Calculated properties

With RPBE on rescaled r2SCAN geometries, we obtain for B trapped at a vacancy of Au in AuAl2 (Fm-3m) (B next to 8 Al, including the vacancy's formation, B taken from α-rhombohedral B, removed Au referred to the pure element) (remark: not checked against measurements) a solution energy (without zero-point energy) of 2.08 eV.
Calculations on a kink in the step along [1-10] on the (110) surface of Cu (Fm-3m) (unreconstructed, from the vicinal (10 11 -2) surface with kinks 10.1 Å apart and terraces 9.4 Å wide, mean over the Cu atoms with 11 neighbours within 3.03 Å) with DFT (PBEsol) yield an outward displacement from the bulk site (normal to the vicinal surface) of 0.04 Å, a mean change in its bond lengths from the bulk of -0.4 % and a centre of its occupied d states (relative to the Fermi level) of -2.82 eV.
Calculations on a Cd substitutional on Nb in B-Nb2O5 (#15) (with the pure elements as reservoirs) with r2SCAN with HSE06 band edges (remark: not checked against measurements) yield a formation energy with Fermi level in mid gap of 8.76 eV and a most stable charge with Fermi level in mid gap of -3 e.
Calculations on the reaction O-H* + SiMe3(NMe2) → O-SiMe3* + HNMe2 (first ligand exchange) on hydroxylated α-Al2O3(1-102) surface bearing 4.1 terminal and 4.1 bridging OH per nm² (1.22 nm² cell) with RPBE//r2SCAN+rVV10 (remark: r2SCAN+rVV10 missed its lab check on barriers; other bonds change too; the saddle may be that of another motion) yield an activation barrier (largest rise from a minimum to a saddle) of 0.78 eV, a transition-state energy (relative to the separated reactants) of 0.92 eV and a reverse barrier (largest rise from a minimum to a saddle) of 0.97 eV.
Calculations on atomic Al adsorbed on Al-terminated D023-ZrAl3(110) with RPBE//rev-vdW-DF2 (remark: the same calculation in rev-vdW-DF2 missed its lab check) yield a formation energy (against Al(s)) of 0.00 eV.
Calculations on HCHO* dissociation to CH2* + O* on CO/Ir(111) with 7.8 CO species/nm² (1.03 nm² cell) with rev-vdW-DF2 (remark: not checked against measurements; the layer rearranges into a higher form than its reference, and a lower one may exist) yield a reaction energy (each species adsorbed separately) of 0.10 eV.
Calculations on the F–Sc complex (F(O)–Sc(Hf)) in m-HfO2 (in its lowest form at each charge) with r2SCAN meta-GGA (remark: not checked against measurements) yield a relaxation volume (charge 0) of 0.2 Å³, a slope of the formation energy with tensile biaxial strain in the (001) plane (charge 0) of 4 meV/% and a slope of the formation energy with tensile strain under uniaxial stress along [100] (charge 0) of -10 meV/%.
With PBE0-D3(BJ)/SMD//B3LYP-D4, we obtain for aqueous-phase Sn–O bond scission by HF + H3O⁺ in the SnO model cluster Sn(OH)-OSnOH (3 further explicit waters, etchant at 1 mol/L, its parts already together, a path on which the metal first binds the new group) (remark: this method missed its lab check; rough, as its top isn't a saddle; the metal has fewer neighbors than in many solids, so may react far more easily than its film; the metal may hold too few waters; ωB97M-V's barriers on metals are below measured ones; forms with a further bridge, which can be much lower, were left out) a Gibbs energy barrier at 25 °C (largest rise from the reactants or any minimum reached first) of 40.7 kJ/mol and a log10 of the Eyring rate per bond in s⁻¹ (25 °C, 1 mol/L of preassociated etchant) of 5.7.
With LC-ωPBE-D3(BJ)/SMD//B3LYP-D4, we obtain for the aqueous cleavage of the Ga-O bond of Ga(OH)2(H2O)-OSn(OH)3 (a cluster model of an oxide of In, Ga, Zn or Sn, such as IGZO or ITO) by H2O2 (keeping its O-O bond) (3 further explicit waters, etchant at 1 mol/L, a path on which the metal first binds the new group) (remark: this method missed its lab check; includes the metal's uptake of water; the metal may hold too few waters; forms with a further bridge, which can be much lower, were left out) a Gibbs energy of the reactant complex relative to the separated reactants (25 °C) of -58.7 kJ/mol, a Gibbs energy of the first transition state relative to the separated reactants (Ga-O forms and H transfer, 25 °C) of -36.8 kJ/mol, a Gibbs energy of the second transition state relative to the separated reactants (Ga-O breaks, 25 °C) of -13.6 kJ/mol and a Gibbs energy of the product complex relative to the separated reactants (25 °C) of -38.8 kJ/mol.
With LAK on r2SCAN geometries, we obtain for an O atom (bonded to 2 In and 2 Ga; to 2 In, 1 Ga and 1 Zn without the defect; 3.94 Å from the defect) at an O vacancy with one H 3.0 Å away (charge -1; as H on metal; the missing O was bonded to 1 In, 1 Ga and 1 Zn; the metals nearest to the vacant site are Zn at 1.6 Å, In at 2.0 Å, Ga at 2.5 Å, Zn at 3.1 Å and Zn at 3.5 Å) in InGaZnO4 quenched into the amorphous state at 270 K ps⁻¹ (remark: such values missed their lab check; a learned potential made the glass; it may ionize in a larger cell; metals trap two of the electrons, and in HSE06 such forms are almost never as stable as charge +1; includes a lasting rearrangement of the glass) a quadrupole coupling C_Q of ¹⁷O of 1.25 MHz.
Calculations on antisite In on the P sublattice in zinc blende InP (charge 0, spin 1, about C3v symmetry, nucleus: In with 4 P at 2.54 to 2.56 Å, 6.56 Å from the atom with the most spin, mean of 3 alike) with DD-PBE0 on HSE06 geometries yield a net spin on the atom (in its Voronoi cell) of 0.008 electrons.
With HSE06 ΔSCF on r2SCAN+rVV10 geometries, we obtain for a C atom (in C4H10GaO; bonded to 2 H, C and Ga) of the adsorbed product of the step O-GaEt2* + N2O → O-GaEt(OEt)* + N2 (earlier: GaEt3 binds at O-H and loses Et as C2H6) on (010)-oriented β-Ga2O3 with a hydroxylated surface (terminal OH: 5.8 × 10¹⁴ cm⁻², bridging OH: 5.8 × 10¹⁴ cm⁻²) (coverage 0.73 per nm²) (remark: not checked against measurements; the product may have lower forms) a core-level C 1s binding-energy shift (relative to C bonded to 2 H, C and Ga in gaseous GaEt3) of 0.21 eV.
Calculations on an ordered monolayer of the carboxylic acid C8H8O2 (R-COOH → RCOO* + H*, R = benzyl, H* on a surface anion) on bare rutile TiO2(110) (2.61 molecules per nm², 1 per cell) with rev-vdW-DF2 (remark: this kind of calculation missed its lab check; sensitive to the slab's thickness) yield a monolayer thickness (from the uncoated surface's top atom to the molecules', not counting H) of 4.5 Å.
Calculations on gaseous Ti(tBu)(OMe)3 (name: (tert-butyl)trimethoxotitanium) with G0W0@ωB97X-D3(BJ)//ωB97X-D3(BJ) (remark: not checked against measurements) yield a binding energy of occupied level 1 (counted from the highest, with levels of like energy grouped) of 8.1 eV, a binding energy of occupied level 2 (counted from the highest, with levels of like energy grouped) of 10.3 eV, a binding energy of occupied level 3 (counted from the highest, with levels of like energy grouped) of 10.6 eV, a binding energy of occupied level 4 (counted from the highest, with levels of like energy grouped) of 11.0 eV, a binding energy of occupied level 5 (counted from the highest, with levels of like energy grouped) of 11.4 eV and a binding energy of occupied level 6 (counted from the highest, with levels of like energy grouped) of 12.8 eV.
Calculations on the ALD surface step Mo(CH2CHCHCH2)3* + O* → Mo(CH2CHCHCH2)2(CH2CHCCH2)* + OH* on Mo(110) with 9.1 nm⁻² of preadsorbed O (1.75 nm² cell) with harmonic transition-state theory on RPBE//rev-vdW-DF2 (remark: may be too fast, as any rise to the separated fragments isn't counted) yield a log10 of the forward rate constant in s⁻¹ (200 °C, per site at unit coverages) of 6.2, a log10 of the forward rate constant in s⁻¹ (300 °C, per site at unit coverages) of 7.7 and a log10 of the forward rate constant in s⁻¹ (400 °C, per site at unit coverages) of 8.9.
Calculations on a vanadium substitutional on Zr in baddeleyite (ZrO2) (charge -1, spin 1, about C1 symmetry, nucleus: O with 1 V at 2.13 Å and 3 Zr at 2.13 to 2.24 Å, 2.13 Å from the atom with the most spin) with HSE06 hybrid DFT yield a net p spin on the atom (in its PAW sphere) of -0.003 electrons.
Calculations on the aqueous [WO2F(OH)(H2O)2]/[WOF(OH)2(H2O)2] couple, [WO2F(OH)(H2O)2] + H⁺ + e⁻ ⇌ [WOF(OH)2(H2O)2] with ωB97M-V/SMD//B3LYP-D4 with no outer waters (remark: this method missed its lab check; the method's mean absolute error on like measurements is 0.49 V) yield a standard reduction potential vs SHE of -0.45 V.
With CCSD(T)//ωB97X-D3(BJ), we obtain for gaseous Te(NEt2)(OH) (name: (diethylamido)(hydroxo)tellurium) (remark: not checked against measurements) a vertical ionization energy of 8.02 eV, an adiabatic electron affinity of 0.63 eV and an anion vertical detachment energy of 1.93 eV.
With TASK, we obtain for Si replacing Ga near the interface of Si3N4 on the polar GaN surfaces (0.8 Å into the GaN from interface 1, the Ga face, (0001), of GaN against Si3N4) (remark: one site in one model; shallow levels aren't counted) a stable charge across the gap of GaN of 1 e.
With HSE06 hybrid DFT, we obtain for H in an interstitial position in ordered Mg0.5Zn0.5Se (#115) (an ordered alloy) a distance from the H atom to its nearest neighbour, Se (charge +1) of 1.48 Å and a distance from the H atom to its nearest neighbour, Zn (charge -1) of 1.76 Å.
Calculations on indium-doped GaN, hexagonal BN-like polymorph with planarity enforced, 16.7% cation-site doping (clamped to the wurtzite phase's (0001) plane at -2% biaxial strain, one quasi-random Ga40In8N48 cell) with DFT-LDA (remark: not checked against measurements) yield an energy relative to the wurtzite film of 647.8 meV per formula unit.
Calculations on substitutional Mg in cubic diamond (C) (net spin 3 μB at charge +1 and 2 μB at charge 0) with r2SCAN meta-GGA yield a mass-weighted displacement ΔQ between the charge states (+1/0) of 0.33 amu^½ Å and a largest displacement of an atom between the charge states (+1/0) of 0.04 Å.
Calculations on a Cr substitutional on Ni in NiSi2 (#225) (rich limits set by the pure elements or spontaneous vacancies, ignoring other compounds) with RPBE on r2SCAN geometries (remark: not checked against measurements) yield a solution energy (Ni-rich, Cr from bulk Cr) of 0.78 eV and a solution energy (Si-rich, Cr from bulk Cr) of -0.16 eV.
With PBE0-D3(BJ)/SMD//B3LYP-D4, we obtain for the scission of the Si-N bond of Si(NH2)3-NH2 (a Si3N4 model cluster) by HF2⁻ in aqueous solution (2 further explicit waters, etchant at 1 mol/L, associative path) (remark: this method missed its lab check; ωB97M-V's Si-N barriers are far below those from measured etch rates) a Gibbs energy barrier at 25 °C (largest rise from the reactants or any minimum reached first) of 47.0 kJ/mol and a log10 of the Eyring rate per bond in s⁻¹ (25 °C, 1 mol/L of etchant) of 4.6.
With rev-vdW-DF2, we obtain for the band of the O-H stretch of weakly hydrogen-bonded OH bonded to Si (the higher in wavenumber of 2 such; one mode per cell) at the reacting site after the step O-H* + BCl3 → O-BCl2* + HCl on α-cristobalite SiO2(101) with 4.9 single silanols per nm² (1.6 nm² cell) (remark: such values missed their lab check in r2SCAN+rVV10; the product may have lower forms) a harmonic wavenumber of 3616 cm-1.
With r2SCAN meta-GGA, we obtain for the Ti–vacancy complex (Ti(Hf)–V(Hf)) in hafnon (HfSiO4) (in its lowest form at each charge) (remark: not checked against measurements) a relaxation volume (charge 0) of -3.9 Å³, a slope of the formation energy with tensile biaxial strain in the (001) plane (charge 0) of 130 meV/%, a slope of the formation energy with tensile strain under uniaxial stress along [100] (charge 0, minimum over orientations) of 62 meV/% and a slope of the formation energy with tensile strain under uniaxial stress along [100] (charge 0, maximum over orientations) of 62 meV/%.
Calculations on the Sc–Ta complex (Sc(Hf)–Ta(Hf)) in ordered Hf0.5Zr0.5O2 (#7) (polar orthorhombic phase, Hf and Zr in alternate (001) planes, charge +1, spin 1/2, about C1 symmetry, nucleus: Ta with 7 O at 1.92 to 2.24 Å, part of the defect, 4.35 Å from the atom with the most spin) with HSE06 hybrid DFT yield a net spin on the atom (in its Voronoi cell) of 0.000 electrons.
With r2SCAN meta-GGA, we obtain for an In atom (bonded to 5 O and 1 H; to 6 O without the defect; 1.90 Å from the defect) at an O vacancy with one H 3.8 Å away (charge -1; as H on metal; the missing O was bonded to 3 In and 1 Zn; the metals nearest to the vacant site are Zn at 1.8 Å, In at 1.8 Å, In at 2.2 Å, Zn at 2.9 Å and In at 3.2 Å) in amorphous ternary oxide containing indium and zinc in a mole ratio of 2 to 1 (remark: such values missed their lab check, which had only other elements; a learned potential made the glass; it may ionize in a larger cell; metals trap two of the electrons, and in HSE06 such forms are almost never as stable as charge +1) a quadrupole coupling C_Q of ¹¹⁵In of 123 MHz and a field-gradient asymmetry η of 0.55.
With rev-vdW-DF2 with spin-orbit coupling, we obtain for AbA BcB-stacked Janus bilayer WSSe (S-W-Se/Se-W-S) (at -2% biaxial strain, sites lettered from the bottom, anions in capitals) (remark: not checked against measurements) a splitting of the top two valence bands at K of 43 meV and a mean electrostatic potential at the upper layer's atoms minus the lower's of -28.2 mV.
Calculations on Ir in an interstitial position in wurtzite GaN (#186) (charge -1, atom: N with 3 Ga at 1.85 to 1.95 Å and 1 Ir at 2.10 Å, 2.1 Å from the defect) with r2SCAN ΔSCF (remark: such values missed their lab check) yield a core-level N 1s binding-energy shift (relative to the perfect crystal) of -1.43 eV, an initial-state part of the N 1s shift (relative to the perfect crystal) of -1.20 eV and a final-state (screening) part of the N 1s shift (relative to the perfect crystal) of -0.23 eV.
With rev-vdW-DF2, we obtain for adsorbed Al(C2H5)3 on CoAl(110) (mixed Al/Co termination, Al precoverage 14.3 nm⁻²) (0.91 nm² cell) (remark: an adsorbed state may be short-lived; it may split as it lands) a net Bader charge on the adsorbate of -0.49 e, a work function change on adsorption of -0.12 eV and a highest harmonic wavenumber of the adsorbate of 2997 cm-1.
Calculations on an Pt atom occupying an Ni site in amorphous Ni60Nb40 (mean over sites) with RPBE on r2SCAN geometries (remark: not checked against measurements; a learned potential made the glass; only 2 sites gave a value) yield a substitution energy (against bulk Pt and bulk Ni) of -0.52 eV.